Calculated properties

Task: estimate the RPBE ΔSCF on r²SCAN+rVV10 geometries result for a surface Rh atom (bonded to 9 Rh, and to C of the adsorbate; 0.1 Å above the adsorbate-free surface's top heavy atom; one of 2 alike) beside intact adsorbed HfCp(NMe2)3 on bare Rh(111) slab (coverage 1.01 per nm²) (remark: its lab check passed, but had no case like this; partly dissociated, with a bond stretched by over 18%).
Answer: EB(Rh 3d5/2) (EF = 0, calibrated to one experimental line) 306.81 eV and Rh 3d5/2 CLS relative to the substrate component -0.41 eV